BaMgS2O7 (Ama2) by r2SCAN (remark: doubtful) => hole eff. mass (directional harmonic avg.) 2.525 m_e
ordered Mo0.5W0.5O3 (No. 99), ε_[110] = -2.4%, uniaxial by PBE (remark: doubtful: the cells may differ in a second way, such as a distortion that only some of them made, so their differences needn't come from the stated change) => hole eff. mass (directional harmonic avg.) 2.974 m_e
ordered In0.75Ga0.25Te, free-standing 2D crystal by LDA => hole eff. mass (directional harmonic avg.) 2.871 m_e
zinc blende gallium arsenide (No. 216), ε_biax = -3% in the (001) plane, all other strains zero by LDA => hole eff. mass (directional harmonic avg.) 0.115 m_e, strain-induced change in total energy 23.66 meV atom⁻¹, average in-plane stress (tensile positive) -5.929 GPa; vs experimental value: unstrained GaAs (F-43m): hole mass 0.5 m_e (averaged)
ordered Ge0.2Si0.8C (No. 160) by PBEsol => hole eff. mass (directional harmonic avg.) 0.514 m_e
Rb2TeCl3Br3 (No. 160) by PBE => hole eff. mass (directional harmonic avg.) 1.892 m_e
ordered Ge0.5Sn0.5O (No. 99) by rev-vdW-DF2 => hole eff. mass (directional harmonic avg.) 1.133 m_e
PbBaPI (No. 25) by r2SCAN (remark: doubtful: the gap is so narrow that the bands may be inverted) => hole eff. mass (directional harmonic avg.) 1.118 m_e
monoclinic InGaO3 (C2/m) by PBEsol (remark: doubtful) => hole eff. mass (directional harmonic avg.) 1.880 m_e
GeSnS2Se2, sheet, +2.4% uniaxial strain along a shortest lattice vector by r2SCAN => hole eff. mass (directional harmonic avg.) 0.503 m_e, strain-induced change in total energy 4.392 meV atom⁻¹, uniaxial membrane stress (negative in compression) 1.535 N/m
SnCs2GeBr6 (No. 83), +2.4% (100) biaxial strain by PBEsol (remark: doubtful: the gap is so narrow that the bands may be inverted) => hole eff. mass (directional harmonic avg.) 0.049 m_e
Li4NCl (R-3m), -1% biaxial strain in the (0001) plane by GLLB-SC (remark: doubtful) => hole eff. mass (directional harmonic avg.) 1.387 m_e
AlIn2B3N6 (No. 174) by r2SCAN+rVV10 (remark: doubtful) => hole eff. mass (directional harmonic avg.) 2.273 m_e
Al3Ga2InP6 (No. 6), +1% (010) biaxial strain by PBE => hole eff. mass (directional harmonic avg.) 0.315 m_e
GeSiO4 (P21/c), +2% uniaxial strain along [001], other dimensions held by GLLB-SC => hole eff. mass (directional harmonic avg.) 1.553 m_e
ZnMg5S6 (No. 12), ε_[100] = +1%, uniaxial by r2SCAN => hole eff. mass (directional harmonic avg.) 0.742 m_e, strain-induced change in total energy 0.828 meV atom⁻¹, axial stress under uniaxial loading (tensile positive) 1.465 GPa